Simulation summary

HSE06 hybrid DFT gives a substitutional Li impurity at the Ga site complexed with a substitutional Sn impurity at the Ga site in gallium mononitride (charge 0, spin 1/2, about C1 symmetry, nucleus: Ga with 4 N at 1.92 to 1.95 Å, 1.94 Å from the atom with the most spin) a quadrupole coupling eQVzz/h of ⁶⁹Ga of 13.7 MHz, a field-gradient asymmetry η of 0.36, a net spin on the atom (in its Voronoi cell) of -0.006 electrons, a net s spin on the atom (in its PAW sphere) of -0.006 electrons, a net p spin on the atom (in its PAW sphere) of -0.011 electrons and a net d spin on the atom (in its PAW sphere) of 0.009 electrons.